DD-RSH-CAM predicts that the Ru_{i} defect in ordered Ga0.875Al0.125As (F-43m) (ordered alloy) (remark: a lower state may be missing; a charge may not be stable; this method missed its lab check) has a highest stable charge state of 2 e.
r2SCAN with HSE06 band edges predicts that the Sc_{Si} defect in Si2CN4 (Aea2) (remark: a further charge may be stable; this method missed its lab check) has a highest stable charge state of 0.00 e and a lowest stable charge state q of -1 e.
r2SCAN+rVV10 with HSE06 band edges gives the Ru_{i} defect in rhombohedral Bi2Te3 (R-3m) (remark: a lower state may be missing; a charge may not be stable; this method missed its lab check) a highest stable charge state of 3 e and a lowest stable charge state q of -2 e.
r2SCAN with HSE06 band edges predicts that a substitutional vanadium impurity at the gallium site in corundum-type Ga2O3 (remark: this method missed its lab check) has a highest stable charge state of 2 e and a lowest stable charge state q of 0.00 e.
HSE06 predicts that the Pd_{i} defect in GeAsSe (Pnna) (remark: a lower state may be missing; a further charge may be stable; this method missed its lab check) has a highest stable charge state of 2 e and a lowest stable charge state q of 0.00 e.
dielectric-dependent range-separated hybrid r2SCAN predicts that Ta substituting for S in free-standing monolayer 2H-WS2 (remark: a charge is only barely stable) has a most positive stable charge state of 1 e and a minimum stable defect charge q_min of -1 e.
HSE06 gives the Mo_{Al} defect in ordered In0.25Al0.75As (P-43m) (ordered alloy) a highest stable charge state of 1 e.
r2SCAN with HSE06 band edges predicts that the C_{O} defect in ordered Mg0.5Zn0.5O (Pmc21) (ordered alloy structure, 2a position with a local environment of 2 Mg and 2 Zn, site–neighbour distances averaging 1.98 Å) (remark: a further charge may be stable) has a highest stable charge state of 6 e and a lowest stable charge state q of -1 e.
r2SCAN+rVV10 with HSE06 band edges predicts that the Br_{Te} defect in ZnTe (remark: a further charge may be stable; this method missed its lab check) has a highest stable charge state of 1 e and a lowest stable charge state q of -1 e.
HSE06 predicts that an adatom of Ni on free-standing puckered monolayer SnSe has a most positive stable charge state of 1 e and a minimum stable defect charge q_min of -1 e.
r2SCAN with HSE06 band edges predicts that the Re_{Ta} defect in LiNbO3-type TaLiO3 (remark: a further charge may be stable) has a highest stable charge state of 2 e.
r2SCAN with HSE06 band edges gives the Sn_{Ba} defect in rhombohedral TiBaO3 (remark: a further charge may be stable) a highest stable charge state of 2 e and a lowest stable charge state q of 0.00 e.
HSE06 predicts that interstitial Pd in InAl7N8 (Cm) (an ordered alloy) (remark: a lower state may be missing; a further charge may be stable; a charge may not be stable; this method missed its lab check) has a highest stable charge state of 3 e.
r2SCAN+rVV10 with HSE06 band edges gives interstitial O in rock-salt PbSe (Fm-3m) (remark: a further charge may be stable; a lower state may be missing; this method missed its lab check) a highest stable charge state of 0.00 e and a lowest stable charge state q of -2 e.
HSE06 gives Cr on Y's site in rhombohedral YOF (R-3m) (remark: the carriers may be the host's own; a charge may not be stable; this method missed its lab check) a highest stable charge state of 3 e.
r2SCAN with HSE06 band edges gives interstitial Cu in MgZn7Se8 (F-43m) (an ordered alloy) (remark: a lower state may be missing) a highest stable charge state of 1 e and a lowest stable charge state q of 0.00 e.
HSE06 predicts that the Pt_{Al} defect in ordered In0.5Al0.5P (P-4m2) has a highest stable charge state of 1 e and a lowest stable charge state q of -2 e.
r2SCAN with HSE06 band edges gives the Nb_{Al} defect in ordered Ga0.125Al0.875N (Cm) (atomically ordered alloy, substitution at the 4b Wyckoff site, 4 neighbouring N atoms, average site–N distance 1.89 Å) a highest stable charge state of 2 e.
DD-RSH-CAM gives interstitial Cl in InAl3P4 (P-43m) (an ordered alloy) (remark: a lower state may be missing; the guest may have taken a host atom's site; a charge may not be stable; a further charge may be stable; this method missed its lab check) a highest stable charge state of 3 e.
DD-RSH-CAM predicts that the Cr_{i} defect in monoclinic As2Se3 (remark: a lower state may be missing; a further charge may be stable; this method missed its lab check) has a highest stable charge state of 2 e.
DD-RSH-CAM gives the Ir_{Zn} defect in ordered Mg0.25Zn0.75Se (P-43m) (ordered alloy) a highest stable charge state of 2 e and a lowest stable charge state q of -1 e.
HSE06 gives the Pd_{Cd} defect in zinc-blende CdS (remark: a charge may not be stable) a highest stable charge state of 2 e.
r2SCAN+rVV10 with HSE06 band edges gives the C_{Sb} defect in ordered AlSb0.75As0.25 (P-43m) (ordered alloy) (remark: this method missed its lab check) a highest stable charge state of 0.00 e and a lowest stable charge state q of -1 e.
HSE06 predicts that Gd on B's site in zinc-blende BP (F-43m) has a highest stable charge state of 1 e and a lowest stable charge state q of 0.00 e.
r2SCAN with HSE06 band edges gives the Ag_{Al} defect in YAG (Al5Y3O12) (at the 16a Wyckoff position with 6 O nearest neighbours, average distance 1.92 Å) a highest stable charge state of 2 e and a lowest stable charge state q of -2 e.
HSE06 gives the Nb_{Ga} defect in ordered Ga0.25Al0.75P (P-43m) (ordered alloy) (remark: a charge may not be stable) a highest stable charge state of 2 e.
DD-RSH-CAM gives the Pd_{Mg} defect in Al2MgO4 spinel (Fd-3m) (remark: the carriers may be the host's own; a charge may not be stable) a highest stable charge state of 3 e.
HSE06 gives the Co_{Zn} defect in ordered ZnSe0.25S0.75 (P-43m) (ordered alloy) (remark: this method missed its lab check) a highest stable charge state of 0.00 e and a lowest stable charge state q of -1 e.
DD-RSH-CAM predicts that interstitial Ta in BiSbTe3 (P2/m) (an ordered alloy) (remark: a lower state may be missing; a charge may not be stable; a further charge may be stable; this method missed its lab check) has a highest stable charge state of 5 e.
HSE06 predicts that the Ru_{Mg} defect in ordered Mg0.5Zn0.5Se (P-4m2) (ordered alloy) has a highest stable charge state of 2 e and a lowest stable charge state q of -1 e.
DD-RSH-CAM predicts that a substitutional vanadium impurity at the yttrium site in Al3YN4 (Cm) (ordered alloy) (remark: this method missed its lab check) has a highest stable charge state of 2 e and a lowest stable charge state q of 0.00 e.
r2SCAN with HSE06 band edges predicts that the Cl_{i} defect in zinc-blende ZnS (F-43m) (remark: a lower state may be missing) has a highest stable charge state of 1 e and a lowest stable charge state q of -1 e.